Simulation summary

Calculations on cation-ordered wurtzite Zn3WN4 with r²SCAN, from the elastic constants yield a longitudinal sound speed of a polycrystal of 5.81 km/s, a shear sound speed of a polycrystal of 2.99 km/s and a Debye temperature from the elastic constants of 433 K.
With HSE, we obtain for C6H8N4 (Pna21) a calculated band gap of 2.24 eV.
Calculations on Sr2GeTe2Se2 (P21/m) with r²SCAN+rVV10 yield a shear modulus of 17 GPa and a Young's modulus of 44 GPa.
Calculations on a neutral vacancy on the O sublattice (VO) in K2GeTeO6 (#146) (O-rich conditions) with HSE yield a defect formation energy of 2.47 eV.